Computed values

When CGaNSi in P3m1 (temperature: 300) is calculated with r2SCAN meta-GGA, the lattice thermal conductivity in its best direction at 300 K by the Boltzmann equation in r2SCAN is 221.02 W/(m K), the mean lattice thermal conductivity with one isotope of each element at 300 K by the Boltzmann equation in r2SCAN is 223.35 W/(m K), the share of the heat-carrying phonons' scattering that is by four-phonon collisions at 300 K by the Boltzmann equation in r2SCAN is 2.3 %, the free path beyond which half of the heat is carried at 300 K by the Boltzmann equation in r2SCAN is 882.7 nm, the lattice thermal conductivity along a at 300 K by the Boltzmann equation in r2SCAN is 221.02 W/(m K) and the lattice thermal conductivity along b at 300 K by the Boltzmann equation in r2SCAN is 221.02 W/(m K).